DFT results

B1 cesium iodide, (001) facet, 15.6 Å thick layer by DFT-PBE → electron affinity 1.08 eV [experimental value: CsI (Pm-3m): electron affinity = 0.1 eV]
Ga2NAs (R3m), (11-20) facet, 7.3 Å thick layer by DFT-PBE → electron affinity 4.43 eV
Cd2SnO4 (cadmium stannate) (Pbam), (010) facet, 5.0 Å thick layer by DFT-PBE → electron affinity 4.74 eV
WS2 (tungsten disulfide), neutral S-on-W antisite (SW) in a sheet, 36-atom simulation cell by DFT-HSE06 → electron affinity 4.70 eV